First-principles data

Within DFT-r2SCAN, InAl5P2As4 (space group Cm) is found to have a ⟨dNN⟩ (As site, 4-fold coordination) of 2.477 angstrom.
Ga5AlN3As3 (space group Cm) was studied in DFT-PBEsol, where its ⟨dNN⟩ (As site, 4-fold coordination) equals 2.387 angstrom.
Ga6AlN2As5 (space group Cm) was studied in DFT-r2SCAN, where its ⟨dNN⟩ (As site, 4-fold coordination) equals 2.413 angstrom.
In5GaAl2N4As4 (space group Pm) was studied in DFT-r2SCAN, where its ⟨dNN⟩ (As site, 4-fold coordination) equals 2.475 angstrom.
FeAsO4 (space group C2) was studied in DFT-PBEsol, where its ⟨dNN⟩ (As site, 4-fold coordination) equals 1.709 angstrom.
Within DFT-HSE06, Ca2UAs2O10 (space group C2/m) is found to have a ⟨dNN⟩ (As site, 4-fold coordination) of 1.686 angstrom.
Within DFT-HSE06, CsCrAs2S7 (space group C2) (remark: not the ground state) is found to have a ⟨dNN⟩ (As site, 4-fold coordination) of 2.173 angstrom.
CdAsI (space group P21/m) was studied in rVV10, where its ⟨dNN⟩ (As site, 4-fold coordination) equals 2.622 angstrom.
C4H9AsO4S (space group Pc) was studied in HSE06+D3, where its ⟨dNN⟩ (As site, 4-fold coordination) equals 1.499 angstrom.